Simulation summary

a-HfO2 between two TiN(001) contacts, Ti atom (bonded to 4 N at 2.00 to 2.12 Å and 1 O at 2.17 Å; 2.3 Å from the defect's centre; in the electrode's outer plane) at an N vacancy (in the electrode's outer plane) in a stack by r2SCAN ΔSCF (remark: atoms' shifts narrowly missed their lab check; one small model of the interface; the stack has a lower, rebuilt form) => ΔE_B(Ti 2p) relative to the same atom in the defect-free system -0.24 eV